HSE gives orthorhombic AuI$_2$K$_5$O$_2$ in #55 a computed least direct gap of 3.45 eV.